First-principles data

We ran B3LYP-D4/C-PCM on the first transition state in the aqueous cleavage of the Si-Ge bond of SiH(GeH3)2-GeH3 (a cluster model of SiGe) by F⁻ (3 further explicit waters, etchant at 1 mol/L, associative path; at this point: Si-F forms) and found that its Si-Ge bond distance (bond to the leaving group) is 2.387 angstrom, its modulus of the imaginary frequency ωi is 96 cm^-1, its r(Si–F, forming) is 2.185 angstrom and its forming bond–leaving group bond angle is 81 deg.

When the intermediate in the aqueous cleavage of the Si-Ge bond of Si(GeH3)(OH)2-GeH3 (a cluster model of SiGe) by water (helped by HF) (3 further explicit waters, etchant at 1 mol/L, direct path with no adduct; at this point: with the bond broken and a new group on the center) is calculated with B3LYP-D4/C-PCM, the Si-Ge bond distance (bond to the leaving group) is 4.353 angstrom.